Computed values

Formula & Functional & Remark & d(Mo–C) at the transition state for the bond being cleaved [Å] & Rigid-slab imaginary frequency at the first-order saddle point, given as a positive number [1/cm] & net charge on the adsorbate at the saddle point (Bader partitioning) [e] & ZPE correction to the forward barrier [eV] \\
\hline
Mo(CH$_{2}$CHCH$_{2}$)(CH$_{2}$CHCH)(a) → Mo(CH$_{2}$CHCH$_{2}$)(a) + CH$_{2}$CHCH(a) on the molybdenum (110) surface & rev-vdW-DF2 & the barrier may be too low, as DFT didn't follow the whole path & 3.18 & 145 & -1.81 & -0.05 \\